Calculated properties

DD-PBE0 on HSE06 geometries run on sapphire (aluminum(III) oxide), magnesium-yttrium pair (Mg_Al–Y_Al), charge +2, spin 3/2, about C1 symmetry, nucleus: Mg with 5 O at 1.89 to 2.41 Å, part of the defect, 2.52 Å from the atom with the most spin (remark: the isotropic part lacks core polarization) finished: ²⁵Mg isotropic hyperfine coupling constant = 1.66 MHz, ²⁵Mg axial hyperfine parameter b (A∥ = a + 2b) = -0.06 MHz
r2SCAN on HSE06 geometries run on 4H-carborundum (P63mc), boron-magnesium pair (B_Si–Mg_Si), 4H polytype, charge 0, spin 3/2, on the quasi-cubic site of Si and the quasi-cubic site of Si, about C1 symmetry, nucleus: Mg with 4 C at 2.12 to 2.16 Å, part of the defect, 2.12 Å from the atom with the most spin (remark: the ground state is unsure; the isotropic part lacks core polarization) finished: ²⁵Mg isotropic hyperfine coupling constant = 3.36 MHz, ²⁵Mg axial hyperfine parameter b (A∥ = a + 2b) = -0.46 MHz
PBEsol on HSE06 geometries run on monoclinic HfO2 (P21/c), Mg on Hf's site next to Ta on Hf's site, charge -2, spin 1/2, about C1 symmetry, nucleus: Mg with 6 O at 2.04 to 2.26 Å, part of the defect, 3.15 Å from the atom with the most spin (remark: the isotropic part lacks core polarization) finished: ²⁵Mg isotropic hyperfine coupling constant = -0.84 MHz, ²⁵Mg axial hyperfine parameter b (A∥ = a + 2b) = -0.12 MHz
r2SCAN on HSE06 geometries run on magnesium monoxide (Fm-3m), fluorine-scandium pair (F_O–Sc_Mg), charge 0, spin 1, about Cs symmetry, nucleus: Mg with 5 O at 2.03 to 2.14 Å, 2.93 Å from the atom with the most spin, mean of 2 alike (remark: the ground state is unsure; the isotropic part lacks core polarization) finished: ²⁵Mg isotropic hyperfine coupling constant = -31.4 MHz, ²⁵Mg axial hyperfine parameter b (A∥ = a + 2b) = -1.54 MHz